Simulation summary

yttrium palladium germanide YPd2Ge (space group Pnma), r2SCAN-relaxed structure, c < b < a by r2SCAN + spin-orbit coupling -> resistivity–mean free path product for transport along a, constant-λ approximation 35.3 ×10⁻¹⁶ Ω m², ρ₀λ product along b (constant mean free path approximation) 23.4 ×10⁻¹⁶ Ω m², ρλ along the c axis at constant λ 49.1 ×10⁻¹⁶ Ω m², resistivity-mean free path product ρλ in the constant-λ approximation (from the orientationally averaged conductivity) 32.8 ×10⁻¹⁶ Ω m²
hafnium nickel phosphide HfNi4P2 (space group P42/mnm), r2SCAN-optimized geometry by r2SCAN + spin-orbit coupling -> resistivity–mean free path product for transport along a, constant-λ approximation 13.2 ×10⁻¹⁶ Ω m², ρλ along the c axis at constant λ 10.8 ×10⁻¹⁶ Ω m², resistivity-mean free path product ρλ in the constant-λ approximation (from the orientationally averaged conductivity) 12.3 ×10⁻¹⁶ Ω m²